Calculated properties

rutile GeO2 [P42/mnm], Ag on Ge's site, net spin 0 μB at charge +1 and 1 μB at charge 0, in a metastable form at charge +1 by DFT (r2SCAN) (remark: such values missed their lab check) -> emission linewidth at 0 K for electron capture by the +1 charge state 0.59 eV
wurtzite GaN [P63mc], Fe on Ga's site next to Ge on Ga's site, charge 0, spin 2, about C1 symmetry, nucleus: Ga with 4 N at 1.92 to 1.96 Å, 3.15 Å from the atom with the most spin, the lower in isotropic coupling's size of 2 such by hybrid DFT (HSE06) (remark: the isotropic part lacks core polarization) -> isotropic hyperfine parameter a(⁶⁹Ga) 9.69 MHz, dipolar hyperfine coupling T(⁶⁹Ga) (A∥ = A_iso + 2T) 0.72 MHz
Si(CH3)2(CHCH2) on η2-CuAl(001) with mixed Al/Cu termination (cell axes ordered b < c < a) by RPBE//rev-vdW-DF2 (remark: the same calculation in rev-vdW-DF2 missed its lab check) -> energy of formation from CH4(g), SiH4(g) and H2(g) 2.71 eV
transfer of one hydrogen atom from SiH3CH3* to the surface, leaving SiH2CH3*, on Cl-modified NiSi(111) (Ni/Si-terminated, 6.9 preadsorbed Cl/nm²), lateral cell area: 1.16 nm² by optB88-vdW//rev-vdW-DF2 (remark: the same calculation in rev-vdW-DF2 missed its lab check on clean surfaces' barriers; the layer rearranges into a higher form than its reference, and a lower one may exist; the saddle has no imaginary mode on a rigid slab; the surface itself rearranges) -> reverse barrier referenced to the products adsorbed separately 0.74 eV
the gas-phase protolysis Ti(NH2)2Cl2 + NH3 → Ti(NH2)3Cl + HCl by CCSD(T)//ωB97X-D3(BJ) (remark: the same calculation in ωB97M-V missed its lab check on transition metals' reaction enthalpies) -> enthalpy of reaction at 298 K 76.2 kJ/mol
AlI3 on Al-terminated Al3Ti(110) with 3.6 preadsorbed N(CH3)2 per nm², lateral cell area: 1.4 nm² by r²SCAN+rVV10//rev-vdW-DF2 (remark: the same calculation in rev-vdW-DF2 missed its lab check on clean surfaces; the layer rearranges into a higher form than its reference, and a lower one may exist; an adsorbed state may be short-lived; it may split as it lands) -> change in adsorption energy relative to the clean surface (positive = weaker binding) 0.88 eV
wurtzite AlN with Mg on 16.7% of the cation sites and Zr on 16.7% of the cation sites, (0001) film at +2% biaxial strain, one quasi-random Al32Mg8Zr8N48 cell, uniform polarization reversal through the layered hexagonal structure by r²SCAN+rVV10 (remark: this method missed its lab check; real films switch at far lower fields) -> intrinsic Ec from the steepest slope of the path (forward) 16.0 MV/cm, backward-switching intrinsic Ec, from the steepest gradient of the energy–polarization path 15.2 MV/cm
clean CoSi2(111) surface with Si–Co–Si trilayer termination, C atom (bonded to 3 H and Al) of intact adsorbed AlMeCl2, coverage = 0.91/nm2 by r²SCAN ΔSCF on r²SCAN+rVV10 geometries (remark: not checked against measurements; at best metastable, as a reacted form is lower) -> core-level C 1s binding-energy shift (relative to C bonded to 3 H and Al in gaseous AlMeCl2, after adding the adsorbate-free surface's work function) -2.05 eV, initial-state part of the C 1s shift (relative to C bonded to 3 H and Al in gaseous AlMeCl2, after adding the adsorbate-free surface's work function) -0.14 eV, final-state (screening) part of the C 1s shift (relative to C bonded to 3 H and Al in gaseous AlMeCl2, after adding the adsorbate-free surface's work function) -1.91 eV
monoclinic hafnium oxide [P21/c], zirconium–scandium complex (Zr_{Hf}–Sc_{Hf}), charge 0, spin 1/2, about C1 symmetry, nucleus: O with 2 Hf at 2.02 to 2.11 Å and 1 Sc at 2.06 Å, 2.77 Å from the atom with the most spin by DD-PBE0 on HSE06 geometries -> isotropic ¹⁷O hyperfine constant A_iso -6.31 MHz, electron–nuclear dipolar coupling constant T for ¹⁷O (A∥ = A_iso + 2T) -6.58 MHz, ¹⁷O NQCC 0.74 MHz, integrated spin magnetization in the atom's Voronoi volume 0.037 electrons
silicon carbide [P63mc], mode I cleavage on (10-14), 4H crystal split into Si- and C-terminated halves between atomic planes separated by 0.16 Å by DFT (r2SCAN) (remark: may depend on the slab's thickness) -> unrelaxed cleavage energy at full separation 9.409 J/m²
hafnon (hafnium silicate), nitrogen–boron complex (N_{O}–B_{Si}), charge +3, spin 1/2, about C1 symmetry, nucleus: O with 1 N at 1.17 Å and 2 Hf at 2.43 to 2.59 Å, 1.17 Å from the atom with the most spin by DD-PBE0 on HSE06 geometries -> isotropic ¹⁷O hyperfine constant A_iso -12.2 MHz, electron–nuclear dipolar coupling constant T for ¹⁷O (A∥ = A_iso + 2T) -45.4 MHz, ¹⁷O NQCC 7.57 MHz, integrated spin magnetization in the atom's Voronoi volume 0.222 electrons
an O vacancy near the interface of amorphous Al2O3 on monolayer WSe2, 5.5 Å into the amorphous Al2O3 from interface 2, at a site bonded to 3 Al by r²SCAN+rVV10 (remark: one site in one model; one charge is only metastable; includes a wider rearrangement of the stack; an unsure charge correction; a lower structure may be missing; the same calculation in HSE06 missed its lab check) -> energy separation from the monolayer WSe2 VBM up to the (+2/+1) transition level 1.63 eV